First-principles data

| Formula | System | Method | Remark | Bader charge of Cu (ground state) [e] | Bader charge of Cu (with the core hole, counting its charge) [e] | Range of the initial-state Cu 2p3/2 shifts over the like atoms (highest less lowest) [eV] |
|---|---|---|---|---|---|---|
| pristine Cu(111) | surface Cu atom (bonded to 9 Cu, and to Cl of the adsorbate; 0.1 Å above the adsorbate-free surface's top heavy atom; one of 3 alike) beside the adsorbed product of the step MoO2Cl2 → MoO2Cl* + Cl*, at a coverage of 1.14/nm² | r²SCAN on r²SCAN+rVV10 geometries | the product may have lower forms | 0.14 | 0.64 | 0.08 |